DFT results

According to HSE06 on r2SCAN+rVV10 geometries, hexagonal AlN (layered, basal planes fixed flat) with site occupancies of 4.17% Zn (cation) and 4.17% O (anion) (fully relaxed, single Al46Zn2N46O2 SQS) (remark: not checked against measurements) has an energy relative to the wurtzite phase of 219.0 meV per formula unit.

At the harmonic transition-state theory on optB88-vdW//rev-vdW-DF2 level, the reaction Al(N(CH3)2)2(Cp)* → Al(N(CH3)2)(Cp)* + N(CH3)2* on Al/Cu-terminated θ-CuAl2(101) (remark: the same calculation in rev-vdW-DF2 missed its lab check on barriers; the surface itself rearranges) shows a log10 of the forward rate constant in s⁻¹ (200 °C) of 10.1, a log10 of the forward rate constant in s⁻¹ (300 °C) of 10.7 and a log10 of the forward rate constant in s⁻¹ (400 °C) of 11.2.